Task: estimate the harmonic transition-state theory on r²SCAN+rVV10//rev-vdW-DF2 result for the reaction Al(CH3)3* → Al(CH3)2* + CH3* on Rh(111) precovered with 1.9 acac per nm² (1.57 nm² cell, acac: acetylacetonate) (remark: the same calculation in rev-vdW-DF2 missed its lab check on clean surfaces' barriers; the slab's lower magnetic state isn't used; may be too fast, as any rise to the separated fragments isn't counted).
Answer: log10 of the reaction probability per collision from the gas (300 °C, if the layer doesn't block it) 0.0

Q: What does harmonic transition-state theory on RPBE//rev-vdW-DF2 give for MoO2F2* dissociation to MoOF2* + O* on O/Mo(110) with an initial coverage of 10.7 O atoms/nm² (slab cell with a surface area of 1.12 nm²) (remark: the layer has a lower arrangement that the search missed; the barrier may be far too high, as the path may not begin at the reactant's lowest pose; the layer rearranges into a higher form than its reference, and a lower one may exist)?
A: The log10 of the reaction probability per collision from the gas (300 °C, if the layer doesn't block it) is -9.2.

Task: estimate the harmonic transition-state theory on optB88-vdW//rev-vdW-DF2 result for the reaction CH3CH(CH3)OH* → CH3CH(CH3)O* + H* on Ru(0001) precovered with 1.9 (Cp) per nm² (1.59 nm² cell) (remark: the same calculation in rev-vdW-DF2 missed its lab check on clean surfaces' barriers; any barrier to entering the layer is left out; may be too fast, as any rise to the separated fragments isn't counted).
Answer: log10 of the reaction probability per collision from the gas (300 °C, if the layer doesn't block it) -0.6

Q: What does harmonic transition-state theory on RPBE//rev-vdW-DF2 give for H loss from adsorbed CH3CH2OH to give CH3CHOH* and H* on Ir(111) after preadsorption of 1.9 C5H5 per nm² (slab cell with a surface area of 1.61 nm²) (remark: the layer has a lower arrangement that the search missed; any barrier to entering the layer is left out)?
A: The log10 of the reaction probability per collision from the gas (300 °C, if the layer doesn't block it) is -11.8.